Simulation summary

Q: What does r2SCAN+U give for SrTi2Nb2O6 in P4/mmm?
A: The rigidity modulus is 103 GPa, the elastic modulus is 263 GPa, the Poisson coefficient is 0.28, the ρ is 5.74 g/cc, the bulk modulus of elasticity is 194 GPa and the universal elastic anisotropy (AU) is 0.43.

Task: estimate the r2SCAN+rVV10 shifted to the HSE06 gap result for C27H27NO4 in P1.
Answer: photon energy at which the direct absorption coefficient reaches 1 μm⁻¹ 4.93 eV, calculated E_onset − Eg 0.05 eV, photon energy at which the direct absorption coefficient reaches 10 μm⁻¹ 4.98 eV, optical absorption coefficient for vertical transitions at a wavelength of 589 nm 0.00 per μm and ideal solar cell efficiency for a 0.5 μm thick absorber with direct absorption only 0.0 %

Task: estimate the r2SCAN+SOC result for Pb2MgWO6 in Pnma.
Answer: valence-band spin splitting 0.00 meV, valence-band spin-splitting coefficient α 0.00 eV Å, spin splitting of the conduction band 0.00 meV and CB spin-splitting coefficient α 0.00 eV Å

Q: What does r2SCAN give for the 193Ir Mössbauer spectrum of NiRhIr6 in P4/mmm?
A: The mean IS (vs. metallic Ir) is 0.28 mm/s.

Task: estimate the r2SCAN result for Hf2N in P4_2/mnm.
Answer: mean Bader effective charge QB of Hf 1.01 e and mean Bader effective charge QB of N -2.02 e

Task: estimate the r2SCAN result for SrCaGa2N2 in P4mm.
Answer: spectral reflectance R(λ) at 450 nm 20 %, spectral reflectance R(λ) at 550 nm 31 %, spectral reflectance R(λ) at 633 nm 43 % and spectral reflectance R(λ) at 650 nm 45 %

Q: What does r2SCAN give for Au2Al2Bi in I4/mmm?
A: The ε2^inter(0.5 eV) is 60, the ε2^inter(0.75 eV) is 73, the ε2^inter(1 eV) is 63, the ε2^inter(1.25 eV) is 43, the ε2^inter(1.5 eV) is 32 and the ε2^inter(2 eV) is 20.

Task: estimate the r2SCAN result for TiNb5 in Cmmm.
Answer: average Bader volume per Ti atom 12.1 Å³ and average Bader volume per Nb atom 19.0 Å³

Q: What does r2SCAN give for BaGdO3 in R-3c?
A: The O 2p electron count per atom (filled states) is 4.9 and the oxygen 2p band centre (filled states only, Fermi level at zero) is -1.56 eV.

Task: estimate the r2SCAN result for Ca3CeNp2N6 in C2/m.
Answer: electron effective mass along [010] 6.5 mₑ and me* along c 42 mₑ

Q: What does r2SCAN give for ScIrGe in Pnma?
A: The N(EF) with SOC is 0.23 per eV per atom.

Task: estimate the r2SCAN result for RhPd2AuIn4 in R-3m.
Answer: shortest Pd–In bond length 2.77 Å, shortest Rh–In bond length 2.79 Å and shortest Au–In bond length 2.87 Å

Q: What does r2SCAN+rVV10 give for Ca2Zn2Sb3 in C2/m?
A: The Zn 3d electron count per atom (filled states) is 10, the Zn 3d-band center vs. VBM (occupied states) is -7.81 eV, the Sb 5s electron count per atom (filled states) is 1.8, the Sb 5s-band center vs. VBM (occupied states) is -9.68 eV, the Sb 5p electron count per atom (filled states) is 4.6 and the Sb 5p-band center vs. VBM (occupied states) is -2.76 eV.

Task: estimate the r2SCAN result for CeCdV2O8 in I-4m2.
Answer: V 3d electron count per atom (filled states) 2.9, V 3d-band center vs. VBM (occupied states) -2.88 eV, O 2p electron count per atom (filled states) 4.8 and O 2p-band center vs. VBM (occupied states) -1.86 eV

Q: What does r2SCAN+rVV10 give for CsKCeS3 in C2/c?
A: The E_hull is 94 meV per atom, the E_coh is 4.28 eV per atom and the ρ is 3.32 g/cc.

Task: estimate the r2SCAN result for Sr3Sc2(SeO3)6 in R-3c.
Answer: electric field gradient Vzz at Sr 4.82 ×10²¹ V/m², Sr-site field-gradient asymmetry parameter 0.66, Sr quadrupolar coupling magnitude 35.6 MHz, highest nuclear quadrupole resonance frequency of strontium 5.71 MHz, electric field gradient Vzz at Se -36.1 ×10²¹ V/m² and Se-site field-gradient asymmetry parameter 0.16